Simulation summary

| Compound | System | Theory | Remark | E_seg(Ga) vs. slab center, negative means segregation is favored [eV per Ga] |
|---|---|---|---|---|
| unsupported (001) nanosheet comprising 6 cationic layers of m-Hf0.5Zr0.5O2 (P21/c) | Hf and Zr planes in alternation, 2×1 cell, bare slab, 2 Ga substituted for Hf and 1 O vacancy per 53 Å² cell, dopants in the surface cation layer of the pre-doping lower-vacuum-level face | one-shot HSE06 on r2SCAN+rVV10 orbitals and geometries | the same calculation in r2SCAN+rVV10 missed its lab check; the doped film is only metastable with the dopants in the middle | -1.024 |